Simulation summary

| compound | symmetry | system | method | remark | highest zone-center phonon [cm-1] |
|---|---|---|---|---|---|
| HfO₈TiZr₂ | I4̄2m | -3% biaxial strain in the (110) plane | GGA-PBEsol | without LO-TO splitting | 747 |
| Al₁₀MoW | P312 | - | SevenNet-l3i5 (machine-learned potential) | without LO-TO splitting | 339 |
| O₆SnSr₂Ti | P4/mmm | - | GGA-PBE | without LO-TO splitting | 764 |
| In₂O | Pn3̄m | - | GGA-PBEsol | without LO-TO splitting | 319 |
| BaO₆PbSn₂ | P4/mmm | - | MACE-MPA-0 (machine-learned potential) | without LO-TO splitting | 664 |
| AsClTi | P3m1 | - | PBE+D3(BJ) | without LO-TO splitting | 320 |
| AsIn₄N₃ | P4̄3m | +1.5% uniaxial strain along [111] | GGA-PBE | without LO-TO splitting | 447 |
| Ag₂Ba₂CS | P6̄m2 | - | PET-MAD-S 1.6 (machine-learned potential) | without LO-TO splitting | 233 |